First-principles data

Within HSE06 ΔSCF on r²SCAN+rVV10 geometries, a surface Hf atom (bonded to 6 O, and to O of the adsorbate; 1.5 Å below the adsorbate-free surface's top heavy atom; one of 2 alike) beside intact adsorbed Hf(OiPr)4 on hydroxylated monoclinic HfO2(-111) surface (2.3 terminal OH/nm², 2.3 bridging OH/nm²) (coverage = 0.57/nm2) (remark: its lab check passed, but had no case like this; its calibration, in a metal, may not carry over; less sure for a transition metal in a compound) is found to have a Hf 4f7/2 binding energy (referenced to the vacuum level of the adsorbate-free surface, calibrated to one measured line) of 21.35 eV.